First-principles data

## monoclinic RuSn2Y2 in C2/m, No. 12
r²SCAN results
plasma energy ħω_p: 2.73 eV
vF,rms: 3.98 ×10⁵ m/s
ρλ: 29.3 ×10⁻¹⁶ Ω m²
lowest Drude plasma frequency: 1.65 eV
maximum plasma energy ħω_p: 3.90 eV
resistivity scaling figure of merit ρλ for the best axis: 15.9 ×10⁻¹⁶ Ω m²

## monoclinic Ba3Mg2Zn4 in C2/m, No. 12
r²SCAN results
resistivity × MFP, worst axis: 42.3 ×10⁻¹⁶ Ω m²

## monoclinic AsS2 in P21, No. 4
r2SCAN+rVV10 shifted to the HSE06 gap results
refractive index in the long-wavelength limit: 2.79
ε∞: 7.78
optical constant n at 589 nm: 3.12
long-wavelength refractive-index anisotropy: 0.142
589 nm birefringence: 0.117
energy at which direct absorption first reaches 1 per micrometre: 2.13 eV

## cubic Fe3Rh in Fm-3m, No. 225
r²SCAN results
L* value: 81
a* value: 2
b* (CIELAB color): 6
CIE 1976 a,b chroma: 7

## tetragonal Ga2NiTi2 in P4/mbm, No. 127
r²SCAN results
mean ε2 over 800–2500 nm (interband only, no Drude term): 33

## rhombohedral Au3Pd3Sc in R-3, No. 148
r²SCAN results
calculated bandgap: 0.00 eV

## orthorhombic AgCu2GaS4 in Pmn21, No. 31
r²SCAN results
elastic stiffness constant C44: 16.1 GPa
elastic stiffness constant C55: 20.2 GPa
elastic stiffness constant C66: 15.1 GPa

## monoclinic C4H7N9 in P21/c, No. 14
r2SCAN+rVV10 shifted to the HSE06 gap results
index of refraction at 589 nm for light polarized 18° from the c-axis: 1.49
refractive index nb at 589 nm: 1.87
principal refractive index at 589 nm (19° from a): 1.87